Simulation summary

DFT (PBEsol) predicts that tetragonal SrMgF4 (P4/mmm) has a hole mass (harmonic mean over directions) of 2.093 m_e.

rSCAN predicts that monoclinic ordered WSSe0.75Te0.25 (Pm) has a hole mass (harmonic mean over directions) of 0.814 m_e.

DFT (PBE) gives orthorhombic ordered Ta0.5Nb0.5O2F (Pmma) (2/2 superlattice) (remark: doubtful) a hole mass (harmonic mean over directions) of 1.684 m_e.

vdW-DF-cx predicts that rhombohedral ScInGaAlO6 (R3) (1/1 superlattice) (remark: doubtful) has a hole mass (harmonic mean over directions) of 2.215 m_e.

MS2 predicts that monoclinic ordered Na0.5Li0.5AsSe2 (Cm) (2/2 superlattice) (remark: doubtful) has a hole mass (harmonic mean over directions) of 0.637 m_e.

GFN1-xTB (tight binding) predicts that trigonal ordered W0.5Mo0.5SeS (P3m1) (4/4 superlattice) has a hole mass (harmonic mean over directions) of 0.931 m_e.

DFT (PBEsol) predicts that tetragonal ordered CaTe0.5Se0.5 (P4/mmm) (1/1 superlattice) has a hole mass (harmonic mean over directions) of 0.328 m_e.

PBE+D3 predicts that monoclinic AlInPBr (Pm) (2/2 superlattice) has a hole mass (harmonic mean over directions) of 0.644 m_e.

DFT (PBEsol) predicts that Li2NbBiO6 (R-3) (1 + 1 superlattice) has a hole mass (harmonic mean over directions) of 2.252 m_e.

PBE+D3(BJ) predicts that orthorhombic SiS2 (Ibam) has a hole mass (harmonic mean over directions) of 1.487 m_e.

rev-vdW-DF2 predicts that monoclinic SbAsS2I2 (P2_1/m) (4/4 superlattice) (remark: doubtful) has a hole mass (harmonic mean over directions) of 0.592 m_e.

DFT (PBEsol) predicts that ZrSnGeSiO8 (Pm) (1 + 1 superlattice) has a hole mass (harmonic mean over directions) of 1.657 m_e.

rev-vdW-DF2 gives monoclinic ordered GeS0.25Se0.75 (Pm) a hole mass (harmonic mean over directions) of 0.477 m_e.

DFT (PBEsol) gives La2Te2BrCl (Pmc21) (1 + 1 superlattice) a hole mass (harmonic mean over directions) of 0.564 m_e.

DFT (PBEsol) predicts that SnSi2GeO8 (P-4m2) (1 + 1 superlattice) (remark: doubtful) has a hole mass (harmonic mean over directions) of 2.574 m_e.

DFT (PBE) predicts that rhombohedral ordered Al0.5In0.25Ga0.25P0.5As0.5 (R3m) (2/2 superlattice) has a hole mass (harmonic mean over directions) of 0.236 m_e.

DFT (PBEsol) predicts that CsKSn2P2 (P3m1) (2 + 2 superlattice) has a hole mass (harmonic mean over directions) of 0.349 m_e.

WC gives tetragonal ordered TiPtGe0.5Si0.5 (P-4m2) a hole mass (harmonic mean over directions) of 0.692 m_e.

revPBE predicts that monoclinic ordered PbTe0.25S0.25Se0.5 (P2_1/m) (2/2 superlattice) (remark: doubtful) has a hole mass (harmonic mean over directions) of 0.115 m_e.

DFT (PBE) predicts that monoclinic ordered NaBiS1.5Te0.5 (Cm) has a hole mass (harmonic mean over directions) of 0.726 m_e.

PBE+D3(BJ) predicts that trigonal ordered In0.75Ga0.25Te0.25Se0.25S0.5 (P3m1) (1/1 superlattice) has a hole mass (harmonic mean over directions) of 0.203 m_e.

PW91 gives trigonal Cu2ScAlO4 (P-3m1) (1/1 superlattice) (remark: doubtful) a hole mass (harmonic mean over directions) of 1.349 m_e.

DFT (r2SCAN) predicts that tetragonal ordered BaZr0.5Ti0.5O3 (P4/mmm) (1/1 superlattice) (remark: doubtful) has a hole mass (harmonic mean over directions) of 1.291 m_e.

GLLB-SC predicts that trigonal ordered Ba0.5Sr0.5Cd2As2 (P-3m1) (1/1 superlattice) has a hole mass (harmonic mean over directions) of 0.120 m_e.